gas-phase reaction Mo(NtBu)2(NMe2)2 + H2 → Mo(NtBu)2H(NMe2) + HNMe2 / ωB97M-V//PBE0-D3(BJ) (remark: not checked against measurements) / reaction enthalpy change, ΔH_rxn (298 K) 38.8 kJ/mol / ΔG_rxn at 298 K and 1 bar 22 kJ/mol / ΔG_rxn at 500 K and 1 bar 10 kJ/mol / ΔG_rxn at 700 K and 1 bar -2 kJ/mol
amorphous Ga-Zn oxide (Ga:Zn = 1:2), Zn atom (with a share of the trapped electrons; neighbours O at 1.98, 2.04 and 2.04 Å; nearest metal Zn at 2.49 Å; 1.51 Å from the defect) at an O vacancy (charge 0; the missing O was bonded to 4 Zn; nearest metals Zn at 1.5 Å, Zn at 1.5 Å, Zn at 1.8 Å, Ga at 2.9 Å and Zn at 3.0 Å) / r2SCAN ΔSCF (remark: not checked against measurements; a learned potential made the glass) / Zn 2p binding energy relative to the average for zinc in the defect-free film -0.23 eV
NH2NH adsorbed on Ir(111) / RPBE//rev-vdW-DF2 (remark: the same calculation in rev-vdW-DF2 missed its lab check) / reaction energy of formation from gaseous NH₃ and gaseous H₂ 1.41 eV
Y-doped polar orthorhombic Hf₀.₅Zr₀.₅O₂ (Pca2₁) with Y on 12.5% of cation sites and charge-compensating vacancies on 3.12% of O sites, (111) film at -2% biaxial strain, one quasi-random Hf14Zr14Y4O62 cell, single domain, axis 1 the long one and 3 along the polarization as counted from fluorite / DFT-r2SCAN (remark: not checked against measurements) / stress-form piezoelectric constant (e33) -0.87 C/m2 / stress-form piezoelectric constant (e31) -0.32 C/m2 / stress-form piezoelectric constant (e32) -1.05 C/m2 / stress-form piezoelectric constant (e15) 0.14 C/m2 / stress-form piezoelectric constant (e24) 0.72 C/m2
alpha-quartz SiO₂, interstitial Ir atom (Irᵢ), net spin 0 μB at charge -1 and 1 μB at charge -2, in a metastable form at charge -2 / HISS (remark: from an extrapolated curve; such values missed their lab check) / ΔE_rel at q = -2, initial geometry q = -1 3.01 eV
amorphous Ga₂O₃, O atom (bonded to 3 Ga; 2.67 Å from the defect) at an O vacancy holding one H (charge +1; as H on metal; the missing O was bonded to 3 Ga; nearest metals Ga at 1.7 Å, Ga at 1.9 Å, Ga at 2.5 Å, Ga at 3.1 Å and Ga at 3.5 Å) / DFT-r2SCAN (remark: not checked against measurements; a learned potential made the glass; without the cell's charged background, about 0.2 eV higher per unit of positive charge; with the core hole its sign may differ) / initial-state O 1s core-level shift (CLS) from the mean O binding energy in the defect-free film 0.74 eV / initial-state oxygen 1s core-electron binding energy minus that of the same atom without the defect 0.40 eV
amorphous In-Zn oxide (In:Zn = 5:1), O atom (of a hydroxyl; neighbours Zn at 2.04 Å (which has 4 O), In at 2.20 Å (6 O), Zn at 2.25 Å (4 O); H at 0.965 Å; 0.97 Å from the defect) at interstitial H (charge +1; as a hydroxyl; nearest metals Zn at 2.6 Å, In at 2.7 Å, Zn at 2.8 Å, In at 2.9 Å and In at 3.2 Å) / DFT-r2SCAN (remark: not checked against measurements; a learned potential made the glass; without the cell's charged background, about 0.2 eV higher per unit of positive charge; with the core hole its sign may differ) / initial-state O 1s core-level shift (CLS) from the mean O binding energy in the defect-free film 1.35 eV / initial-state oxygen 1s core-electron binding energy minus that of the same atom without the defect 1.79 eV
one Ir atom on free-standing pristine monolayer 1H-WS2 / RPBE on r2SCAN+rVV10 geometries (remark: not checked against measurements) / energy barrier for passing through the monolayer from the landing site 4.22 eV
O-substituted wurtzite Ga₀.₇₅Sc₀.₂₅N (anion-site fraction 12.5%) with compensating cation vacancies (cation-site fraction 4.17%), stress-free, one quasi-random Ga34Sc12N42O6 cell / r2SCAN+rVV10 / average effective coordination number of O 2.9 / average bond length of O 1.944 Å
tetragonal (P42/nmc) HfO2 with La on 3.12% of the cation sites, Al on 3.12% of the cation sites and compensating vacancies on 1.56% of the O sites, stress-free, one quasi-random Hf30LaAlO63 cell / DFT (LDA) (remark: not checked against measurements; the tetragonal cell is distorted, and is tetragonal only on average) / shortest lattice parameter of the pseudocubic cell 5.030 Å / intermediate pseudocubic lattice constant 5.050 Å / largest pseudocubic lattice parameter 5.058 Å
wurtzite AlN with Sr on 25% of the cation sites and Hf on 25% of the cation sites, stress-free, one quasi-random Al24Sr12Hf12N48 cell / DFT-HSE06 (remark: the same calculation in r2SCAN+rVV10 missed its lab check) / thickness-extensional coupling factor squared, k_t² 11.6 %
the reaction SiI3N(CH3)2* → N(CH3)2* + SiI3* on Si-terminated C49-TiSi2(021) (axes a < c < b) / harmonic transition-state theory on RPBE//rev-vdW-DF2 (remark: only an estimate, as no saddle converged; the reactant is unbound in this method, so this means little) / log10 of the forward rate constant in s⁻¹ at 200 °C -1.6 / log10 of the forward rate constant in s⁻¹ at 300 °C 1.0 / log10 of the forward rate constant in s⁻¹ at 400 °C 2.8